Computed values

compound	case	functional	remark	thermodynamically stable charge state over the entire 4H-SiC band gap [e]
C on Si's site near the interface of SiO2 on the polar faces of 4H-SiC	5.2 Å into the amorphous SiO2 from interface 2, the C face, (000-1), of 4H-SiC against SiO2, at a site bonded to 4 O	TASK	one site in one model; shallow levels aren't counted	0.00